Q: What does BLYP+D3(BJ) give for KLaSn2O6 [P4/mmm] (+1.5% biaxial strain in the (110) plane)?
A: The V/N is 14.3 Å3/atom.

Q: What does r2SCAN meta-GGA give for scandium aluminum tantalum oxide (ScAlTa2O8) [#3]?
A: The E_form is -3.35 eV per atom.

Q: What does PET-OMat-S (machine-learned potential) give for InGa4As5 [R3m]?
A: The wavenumber of the lowest-lying optical phonon at the Brillouin zone centre (negative if imaginary) is 35.03 cm^-1.

Task: estimate the r2SCAN meta-GGA result for CuPt-ordered In2PAs [R3m] (-1.5% biaxial strain in the (10-10) plane).
Answer: cell parameter a 4.267 angstrom, lattice parameter c 20.50 angstrom, theoretical density 5.240 g/cm3, mean nearest-neighbour distance 2.561 angstrom, minimum first-shell coordination distance d_min of As 2.603 angstrom and longest As–neighbour distance in the first coordination sphere 2.617 angstrom

Q: What does GGA-PBEsol give for indium scandium selenide (InScSe3) [#194]?
A: The elastic stiffness coefficient c44 is 21.86 GPa and the polycrystalline Poisson's ratio ν (Hill average) is 0.394.

Task: estimate the GGA-PBEsol result for ordered Ga0.75Al0.25As [#156] (-1.5% uniaxial strain along [0001]).
Answer: cell parameter a 4.023 angstrom, lattice parameter c 13.01 angstrom, theoretical density 4.881 g/cm3, mean nearest-neighbour distance 2.451 angstrom, minimum first-shell coordination distance d_min of Al 2.450 angstrom and longest Al–neighbour distance in the first coordination sphere 2.451 angstrom

Task: estimate the r2SCAN meta-GGA result for PdPt2NiSi4 [Pm].
Answer: minimum first-shell coordination distance d_min of Pd 2.345 angstrom and longest Pd–neighbour distance in the first coordination sphere 2.858 angstrom

Task: estimate the PBE+D3(BJ) result for TiReS3Se [#156].
Answer: net magnetization 0.06 Bohr magnetons per atom

Q: What does HSE06@PBE give for Cd4SSeTe2 [#6]?
A: The calculated bandgap energy is 1.00 eV.

Task: estimate the MACE-MPA-0 (machine-learned potential) result for Pb3Sn2TiO9 [Pm] (+1.6% biaxial strain in the (001) plane).
Answer: V/N 14.2 Å3/atom

Task: estimate the GGA-PBEsol result for scandium indium aluminum nitride (ScInAlN3) [#156] (-1% biaxial strain in the (0001) plane).
Answer: cell parameter a 3.091 angstrom, lattice parameter c 7.646 angstrom, theoretical density 6.006 g/cm3, mean nearest-neighbour distance 2.159 angstrom, minimum first-shell coordination distance d_min of N 2.094 angstrom and longest N–neighbour distance in the first coordination sphere 2.298 angstrom

Task: estimate the HSE06 hybrid DFT result for a two-dimensional crystal of titanium bromide (TiBr2).
Answer: calculated bandgap energy 0.81 eV

Q: What does r2SCAN meta-GGA give for SrCaHfZrO6 [F-43m]?
A: The m_e* is 0.52 m₀.

Q: What does PBE+U give for gadolinium yttrium cobalt boride (GdYCo4B4) [#123]?
A: The cell parameter a is 3.551 angstrom and the lattice parameter c is 9.529 angstrom.

Q: What does GGA-PBEsol give for Ga2AlP2As [P3m1]?
A: The theoretical density is 3.990 g/cm3, the mean nearest-neighbour distance is 2.372 angstrom, the cell parameter a is 3.903 angstrom, the lattice parameter c is 9.569 angstrom and the ⟨d⟩ from the Ga site to its 4 NNs is 2.388 angstrom.

Q: What does r2SCAN meta-GGA give for chalcopyrite LiGaTe2 [I-42d]?
A: The elastic stiffness coefficient c13 is 25.71 GPa, the elastic stiffness coefficient c33 is 43.26 GPa, the elastic stiffness coefficient c44 is 21.67 GPa, the polycrystalline Poisson's ratio ν (Hill average) is 0.290, the isotropic aggregate V_P is 3.275 km s⁻¹ and the isotropic aggregate V_S is 1.781 km s⁻¹.

Task: estimate the B3LYP result for Y2ScGaAlN5 [#8].
Answer: calculated bandgap energy 2.49 eV

Q: What does SevenNet-0 (machine-learned potential) give for strontium niobium zirconium oxide (Sr2NbZrO6) [#123]?
A: The shear modulus (VRH average) is 71.49 GPa and the aggregate Young's modulus Y (VRH) is 186.2 GPa.

Task: estimate the GFN1-xTB (tight binding) result for gallium aluminum phosphide (Ga2AlP3) [#36] (Cmc21 order with 44% unlike pairs).
Answer: V/N 22.1 Å3/atom

Q: What does DFT-LDA give for VAg3 intermetallic [#221] (+0.5% uniaxial strain along [111])?
A: The net magnetization is 0.84 Bohr magnetons per atom.

Q: What does GGA-PBE give for a two-dimensional crystal of iron selenide (FeSe) (+1% uniaxial strain along a shortest lattice vector) (remark: doubtful)?
A: The work function Φ is 4.39 eV.

Task: estimate the PET-OMat-S (machine-learned potential) result for a two-dimensional crystal of zirconium tin platinum selenide (Zr2SnPtSe8) (+1.6% uniaxial strain along a shortest lattice vector).
Answer: elastic strain energy 1.347 meV per atom and in-plane uniaxial stress (+ tensile, − compressive) 0.661 N/m

Q: What does GGA-PBE give for indium gallium cadmium oxide (InGaCdO4) [#160] (on the lattice of InGaZnO4)?
A: The wavenumber of the lowest-lying optical phonon at the Brillouin zone centre (negative if imaginary) is 53.69 cm^-1.

Q: What does PW91 give for Hf2Ti2AlN3 [P-3m1] (+1.5% biaxial strain in the (0001) plane)?
A: The density of states within about 0.4 eV of the Fermi energy is 0.313 states/eV per atom.